Task: estimate the PBE0-D3(BJ)//ωB97X-D3(BJ) result for gaseous Si(OH)4 (name: tetrahydroxysilane) (remark: not checked against measurements).
Answer: vertical ionisation energy (VIE) 11.38 eV and adiabatic ionization potential 10.71 eV

Task: estimate the PBE0-D3(BJ) result for the gas-phase reaction GeF4(C2H4) → GeF4 + C2H4 (remark: a ligand is only loosely held).
Answer: shortest Ge-C bond length to the leaving ligand in the reactant 3.421 Å, longest Ge-C contact to the leaving ligand before dissociation, in the reactant 3.427 Å, total Wiberg-Mayer bond order to the leaving ligand 0.00, sum of Bader atomic charges over the leaving ligand in the reactant 0.04 e and electronic dissociation energy to unrelaxed fragments 17 kJ mol⁻¹